Computed values

We ran HISS + transition-state theory with a kT/h prefactor on a Si dangling bond (three O back bonds) near the SiO2/Si(001) interface (model 3) (3.6 Å into the amorphous SiO2 from interface 2, total charge 0, reaction: Si• + HF → Si-F + H) (remark: one path at one site in one model; the released atom ends up bonded, not free; more than one step, with one saddle converged; not checked against measurements) and found that its log10 of the zero-point-corrected forward rate per second (at 125 °C) is -0.1 and its log10 of the zero-point-corrected forward rate per second (at 400 °C) is 5.5.
We ran HSE06 + transition-state theory with a kT/h prefactor on a Si dangling bond (backed by three Si, a centre of the Pb family) near the interface of SiO2 on Si0.75Ge0.25(110) coherently strained to Si (0.9 Å into the Si0.75Ge0.25 from interface 1, total charge +1, reaction: Si-H + H in a bond of the channel → bare Si + H2) (remark: one path at one site in one model; this method missed its lab check) and found that its log10 of the zero-point-corrected forward rate per second (at 125 °C) is 2.1, its log10 of the zero-point-corrected forward rate per second (at 400 °C) is 6.7, its log10 of the zero-point-corrected reverse rate per second (at 125 °C) is 5.8 and its log10 of the zero-point-corrected reverse rate per second (at 400 °C) is 8.9.
When a C dangling bond (backed by three Si, a C adatom over a second-layer C) near the interface of nitrided SiO2 on the polar faces of 4H-SiC (0.5 Å into the amorphous SiO2 from interface 1, the Si face, (0001), of 4H-SiC against nitrided SiO2, total charge 0, reaction: C• + H2 → C-H + H) is calculated with r2SCAN + transition-state theory with a kT/h prefactor (remark: one path at one site in one model; the same calculation in HSE06 missed its lab check), the log10 of the zero-point-corrected forward rate per second (at 125 °C) is 9.5, the log10 of the zero-point-corrected forward rate per second (at 400 °C) is 11.1, the log10 of the zero-point-corrected reverse rate per second (at 125 °C) is 10.0 and the log10 of the zero-point-corrected reverse rate per second (at 400 °C) is 11.4.
We ran HISS + transition-state theory with a kT/h prefactor on an O vacancy near the interface of La-doped HfO2/SiO2 on Si(001) (0.2 Å into the amorphous HfO2 from interface 2, the first interface of SiO2 with HfO2, total charge 0, reaction: the O vacancy + H2 → 2 H on its cations) (remark: one path at one site in one model; the bonds that change differ from those named; not checked against measurements) and found that its log10 of the zero-point-corrected forward rate per second (at 125 °C) is 10.2, its log10 of the zero-point-corrected forward rate per second (at 400 °C) is 11.5, its log10 of the zero-point-corrected reverse rate per second (at 125 °C) is 4.9 and its log10 of the zero-point-corrected reverse rate per second (at 400 °C) is 8.4.